According to PBE+D3(BJ), NbW2MoS8 (P3m1) (biaxially strained by -3% in the (0001) plane) has a mean atomic volume of 16.7 Å^3/atom.